Calculated properties

compound & space group & system & measured & functional & remark & result \\
\hline
rutile-type nickel fluoride & - & +1.2% isotropic strain within the (001) plane & - & GGA-PBEsol & - & strain along the (001) plane normal -1.107 % \\
Al3 Cu3 Ni2 & C2/m & -1.5% isotropic strain within the (010) plane & - & r²SCAN & - & length of lattice vector a 8.430 angstrom; lattice parameter b 3.998 angstrom; ρ 6.736 g/cm3; average nearest-neighbor distance 2.392 angstrom; shortest bond length from Ni to its first coordination sphere 2.379 angstrom \\
Sc2Zn2CP2 & P-6m2 & - & - & GGA-PBE & - & ρ 4.091 g/cm3; average nearest-neighbor distance 2.258 angstrom; length of lattice vector a 3.803 angstrom; c 9.550 angstrom; mean first-shell distance at the Zn site 1.976 angstrom \\
Br8 Pd1 Pt1 & Imm2 & - & - & PW91 & - & density of electronic states g(E) within roughly 0.2 eV on either side of the Fermi level 0.858 states/eV per atom \\
Al1 Mo1 Os2 & Fm$\bar{3}$m & - & - & LDA & - & ρ 15.03 g/cm3; average nearest-neighbor distance 2.624 angstrom; length of lattice vector a 6.060 angstrom; mean distance d$_{avg}$ of the 8 nearest atoms from the Os site 2.624 angstrom \\
hafnium silicate & F$\bar{4}$3m & - & HfSiO4 (amorphous): band gap 6.0 eV & GGA-PBE & - & calculated VBM–CBM gap 4.8 eV \\
Cd1 Hg1 S2 & R3m & -0.5% strain applied along the [11$\bar{2}$0] axis & - & HSE06@PBE & - & calculated VBM–CBM gap 1.0 eV \\
CaCdCl4 & - & sheet, -1.5% uniaxial strain in its plane, at right angles to a shortest lattice vector & - & GGA-PBE & - & in-plane transverse strain 0.423 % \\
As2 S11 Se3 & P$\bar{1}$ & -1.6% strain applied along the [001] axis & - & PBE+D3(BJ) & doubtful & CBM effective mass 0.50 m0 \\
Al1 Ga1 N2 & Pmn2$_{1}$ & - & - & PET-MAD-S 1.6 (machine-learned potential) & - & V/N 11 Å³ per atom \\
Cd3SeTe2 & Imm2 & - & - & TPSS & - & E$_{f}$ -0.5 eV per atom \\
RuSbAs & Pmn21 & - & - & PET-OMat-S (machine-learned potential) & - & V/N 19 Å³ per atom \\